When Ca₄PbO₅ (I4/m, tetragonal) is calculated with hybrid DFT (HSE06) (remark: without LO-TO splitting), the highest-frequency Γ mode without LO–TO splitting is 419 cm⁻¹.
When Rb2Au2Se3S (Amm2) is calculated with DFT (PBEsol) (remark: without LO-TO splitting), the highest-frequency Γ mode without LO–TO splitting is 309 cm⁻¹.
We ran DFT (PBEsol) on W₈Hg (I4/mmm, tetragonal) (uniaxial [001] strain of +1.2%) (remark: without LO-TO splitting) and found that its highest-frequency Γ mode without LO–TO splitting is 210 cm⁻¹.
When Co₂Cd₂Ge (P3̄m1, trigonal) is calculated with hybrid DFT (HSE06) (remark: without LO-TO splitting), the highest-frequency Γ mode without LO–TO splitting is 264 cm⁻¹.
We ran EAM (force field) on Cu2Co2PtNi (P4/mmm) (+1% biaxial strain in the (001) plane) (remark: without LO-TO splitting) and found that its highest-frequency Γ mode without LO–TO splitting is 284 cm⁻¹.
We ran PET-MAD-S 1.6+D3(BJ) (machine-learned potential) on C2HgN2Se2 (P21/c) (remark: without LO-TO splitting) and found that its highest-frequency Γ mode without LO–TO splitting is 2154 cm⁻¹.
When tin dioxide (P3̄m1, trigonal) is calculated with rev-vdW-DF2 (remark: without LO-TO splitting), the highest-frequency Γ mode without LO–TO splitting is 491 cm⁻¹. When SnO2 (rutile, P42/mnm) is measured, the highest zone-centre phonon is 782 cm⁻¹ (single crystal, B2g, Raman active).
We ran hybrid DFT (HSE06) on Sr2PtAu (P4/mmm) (remark: without LO-TO splitting) and found that its highest-frequency Γ mode without LO–TO splitting is 154 cm⁻¹.
When NiSnO₂ (P6₃/mmc, hexagonal) is calculated with PET-OMat-S (machine-learned potential) (remark: not the ground state; without LO-TO splitting), the highest-frequency Γ mode without LO–TO splitting is 616 cm⁻¹.
We ran BEEF-vdW on VNb₂ (I4/mmm, tetragonal) (remark: without LO-TO splitting) and found that its highest-frequency Γ mode without LO–TO splitting is 201 cm⁻¹.
When Ta3P5 (Cmcm) (+1.5% biaxial strain in the (010) plane) is calculated with DFT (r2SCAN) (remark: without LO-TO splitting), the highest-frequency Γ mode without LO–TO splitting is 416 cm⁻¹.
We ran DFT (r2SCAN) on Li₃PSSe₃ (Cm, monoclinic) (remark: without LO-TO splitting) and found that its highest-frequency Γ mode without LO–TO splitting is 512 cm⁻¹.
We ran DFT (r2SCAN) on titanium aluminide (Fd3̄m, cubic) (remark: without LO-TO splitting) and found that its highest-frequency Γ mode without LO–TO splitting is 291 cm⁻¹.
When InSnSb₂ (Cmmm, orthorhombic) is calculated with AM05 (remark: without LO-TO splitting), the highest-frequency Γ mode without LO–TO splitting is 135 cm⁻¹.
When BeZn₃SeTe₃ (R3m, rhombohedral) is calculated with DFT (PBEsol) (remark: without LO-TO splitting), the highest-frequency Γ mode without LO–TO splitting is 475 cm⁻¹.
We ran hybrid DFT (HSE06) on Hf₂Cu₂Si₂AsP (P4mm, tetragonal) (remark: without LO-TO splitting) and found that its highest-frequency Γ mode without LO–TO splitting is 325 cm⁻¹.